Simulation summary

At the DFT-PBEsol level, NbAg3 (Fm-3m, No. 225) shows a bulk modulus of 151 GPa.